Simulation summary

Na3LiTi4Ir4Sn4 [P-43m, no. 215] / SCAN+rVV10 (remark: doubtful: it includes the strain energy of another functional's geometry) / enthalpy of formation -0.58 eV atom⁻¹
MgCrF6 [P312, no. 149] / r2SCAN / enthalpy of formation -3.15 eV atom⁻¹
Y4PtZn2Al [R-3m, no. 166] / LDA (remark: doubtful: it includes the strain energy of another functional's geometry) / enthalpy of formation -0.58 eV atom⁻¹
majindeite (Mg2Mo3O8) / r²SCAN+D3(BJ) (remark: doubtful: it includes the strain energy of another functional's geometry) / enthalpy of formation -2.39 eV atom⁻¹
Ru2CuAl3 [P4/nmm, no. 129] / r²SCAN+SOC / enthalpy of formation -0.62 eV atom⁻¹
SnLaBiPbO6 [R3] / PBEsol / enthalpy of formation -1.90 eV atom⁻¹
La4Br5Cl [C2/m, no. 12] / r2SCAN / enthalpy of formation -2.00 eV atom⁻¹
IrAsTe [Pmn21, no. 31] / LDA (remark: doubtful: it includes the strain energy of another functional's geometry) / enthalpy of formation -0.42 eV atom⁻¹
Ti4AuZnC2 [P-6m2, no. 187] / PET-OMAD-S (machine-learned potential) / enthalpy of formation -0.68 eV atom⁻¹
Mn5Fe5Ga2 [C2/m, no. 12] / PBEsol (remark: doubtful) / enthalpy of formation -0.06 eV atom⁻¹
AlHfNbO6 [P42nm, no. 102] / r²SCAN+rVV10 (remark: doubtful: it includes the strain energy of another functional's geometry) / enthalpy of formation -3.40 eV atom⁻¹
La2Ni2Au [Cmmm] / MACE-MPA-0 (machine-learned potential) / enthalpy of formation -0.55 eV atom⁻¹
Ba2Pd6CuP [R-3m, no. 166] / HSE06 (remark: doubtful: it includes the strain energy of another functional's geometry) / enthalpy of formation -0.66 eV atom⁻¹
rock-salt PbTe / PBEsol / enthalpy of formation -0.37 eV atom⁻¹; vs observed: formation enthalpy -73.2 kJ/mol (B1, 298 K)
CuSbTe [Pnma, no. 62] / r2SCAN / enthalpy of formation -0.08 eV atom⁻¹
MnCoPd2Ni6 [C2, no. 5] / MACE-MPA-0 (machine-learned potential) / enthalpy of formation 0.00 eV atom⁻¹
MgY2 [Cmcm] / r²SCAN+D3(BJ)-ATM / enthalpy of formation -0.09 eV atom⁻¹
MgCd2Zn2S5 [Imm2, no. 44] / PET-OMAD-S (machine-learned potential) / enthalpy of formation -0.86 eV atom⁻¹
UPtAl [P-62m, no. 189] / PBEsol / enthalpy of formation -0.57 eV atom⁻¹
Ca2MgAg4Al3 [P-4m2] / HSE06 / enthalpy of formation -0.21 eV atom⁻¹
Sr2MoAgO6 [C2/m] / PBEsol / enthalpy of formation -2.12 eV atom⁻¹
Y2CoZn [P4/mmm] / LDA (remark: doubtful: it includes the strain energy of another functional's geometry) / enthalpy of formation -0.26 eV atom⁻¹
Sc3RuCoAlGa3 [P-6] / r2SCAN / enthalpy of formation -0.58 eV atom⁻¹
TiCrAlC [P-6m2, no. 187] / r²SCAN+rVV10 / enthalpy of formation -0.44 eV atom⁻¹
AcCuTeO6 [P312, no. 149] / MACE-MPA-0 (machine-learned potential) / enthalpy of formation -1.79 eV atom⁻¹
Y5AgIn4 [P4/mmm, no. 123] / HSE06 (remark: doubtful: it includes the strain energy of another functional's geometry) / enthalpy of formation -0.56 eV atom⁻¹
Ca2Zn3Al [Cm, no. 8] / SOGGA (remark: doubtful: it includes the strain energy of another functional's geometry) / enthalpy of formation -0.25 eV atom⁻¹
Y2Pd3AuZn10 [Cm, no. 8] / PBEsol / enthalpy of formation -0.40 eV atom⁻¹
Hf3Nb3CoSb2 [P-62m, no. 189] / OFR2 / enthalpy of formation -0.33 eV atom⁻¹
SrNiIn4 [Cmcm] / PET-OMat-S (machine-learned potential) / enthalpy of formation -0.32 eV atom⁻¹
HfMoN [P4/nmm] / OFR2 (remark: doubtful: it includes the strain energy of another functional's geometry) / enthalpy of formation -1.33 eV atom⁻¹
Y2Fe3RuAs2P2 [C2] / r2SCAN / enthalpy of formation -0.75 eV atom⁻¹